r2SCAN+rVV10 gives monoclinic NaInSnTeSe6 (C2) a volumetric mass density of 5.14 g/cm^3, a decomposition energy (negative if stable) of 25 meV/atom and a cohesive energy per atom of 3.11 eV atom⁻¹.

HSE06 gives orthorhombic EuTcO3 (Pnma) an enthalpy of formation of -2.3 eV atom⁻¹.

r2SCAN gives orthorhombic Ca3Au(031) (Pnma) a vacuum work function of 3.0 eV.

HSE06 predicts that tetragonal MgCd4Se5 (I-4) has a computed VBM–CBM gap of 1.9 eV.

r2SCAN+rVV10 predicts that Hf2O3Te (Pcca) has a total magnetic moment per atom of 0.0 μB per atom.

r2SCAN predicts that orthorhombic PdPtZnPb(010) (Cmcm) has a vacuum work function of 4.0 eV.

r2SCAN+rVV10 gives SnVO4 (Cmmm) an atomic volume of 11 Å3/atom.

r2SCAN+rVV10, without spin-orbit coupling, averaged at 300 K, over all directions gives rhombohedral Be6HgH12 (R-3) an average effective mass of holes of 3.03 m₀.

HSE06 gives cubic CoAsTe (P2_13) a computed VBM–CBM gap of 1.0 eV.

r2SCAN predicts that hexagonal CuAg3Au3Ga2 (P-62m) has a volumetric mass density of 12.61 g/cm^3, a decomposition energy (negative if stable) of 49 meV/atom and a DOS at EF of 0.23 per eV per atom.

r2SCAN+rVV10 gives tetragonal Li2Ag4Mg3Cd3F18 (P4/mbm) an enthalpy of formation of -2.6 eV atom⁻¹.

r2SCAN gives cubic PtCd4(110) (Im-3m) (remark: on (110), next to Pt) a r2SCAN dissociative adsorption energy of H2 (adjacent fragments) of -0.72 eV.

r2SCAN+rVV10 gives hexagonal Ta4TeS7 (P6_3mc) an E_exf of 20.3 meV/Å^2.

OFR2 predicts that VWAs4 (C2/m) has a total magnetic moment per atom of 0.0 μB per atom.

r2SCAN+rVV10 predicts that D019 MgCd3(11-20) has a vacuum work function of 4.1 eV.

r2SCAN+rVV10 gives orthorhombic Cs2CdZnBi2 (Ibam) an enthalpy of formation of -0.4 eV atom⁻¹.